First-principles data

Q: What does PBEsol give for a (100) film of Ag₃Pd (about 12 Å thick ({0001} on the underlying hexagonal axes), with Au for the outermost Ag)?
A: The density of states within about 0.2 eV of the Fermi energy is 0.275 states/eV per atom.

Task: estimate the MS-PBEl result for Cu₆Pt(101̄1) (space group No. 166) (10.4 Å film).
Answer: density of states within about 0.2 eV of the Fermi energy 0.343 states/eV per atom

Q: What does r2SCAN give for AsBiLaNi₂ (space group No. 129) (remark: doubtful)?
A: The density of states within about 0.2 eV of the Fermi energy is 0.446 states/eV per atom.

Task: estimate the HISS result for the (10-11) surface of Pd2AgSn4 (space group R-3m) (11.2 Å film).
Answer: density of states within about 0.2 eV of the Fermi energy 0.270 states/eV per atom